First-principles data

Compound; System; Theory; Remark; XPS chemical shift of Ti 2p3/2 from the substrate component [eV]
clean (001) face of TiSi2 in the C54 structure; "surface Ti atom (bonded to 8 Si, and to O of the adsorbate; 0.1 Å above the adsorbate-free surface's top heavy atom; one of 2 alike) beside intact adsorbed MoO2Cl2, at a coverage of 0.64/nm²"; RPBE ΔSCF on r2SCAN+rVV10 geometries; "its lab check passed, but had no case like this; the thin slab distorts; the surface is metastable, as it has a lower form; partly dissociated, with a bond stretched by over 18%; at best metastable, as a reacted form is lower"; 0.76
clean TiN(100); "surface Ti atom (bonded to 5 N and H; 0.1 Å below the adsorbate-free surface's top heavy atom) beside intact adsorbed SiHMe3, at a coverage of 0.86/nm²"; PBEsol ΔSCF on r2SCAN+rVV10 geometries; its lab check passed, but had no case like this; 0.03